DFT results

We ran DFT-LDA on neutral Au on the Cu site (13-fold site) in Au-Cu compound Au4Cu3 (I4/mmm) (periodic cell with 35 atoms) and found that its density of states within about 0.4 eV of the Fermi level is 0.254 states/eV per atom.

We ran DFT-LDA on a neutral Ge vacancy in La5SnGe2 (Fmmm) (32-atom cell) and found that its density of states within about 0.4 eV of the Fermi level is 1.223 states/eV per atom.

When the indium selenide In3Se4 (P-43m) is calculated with PBEsol+D3(BJ), the density of states within about 0.4 eV of the Fermi level is 0.405 states/eV per atom, the shear modulus (Hill average) is 5.38 GPa, the Young's modulus (Hill average) is 15.07 GPa, the elastic constant C11 is 29.80 GPa, the elastic constant C12 is 22.98 GPa and the elastic constant C44 is 7.31 GPa.

When the Ru-Zn compound RuZn4 (I4/m) is calculated with HISS, the density of states within about 0.4 eV of the Fermi level is 0.182 states/eV per atom.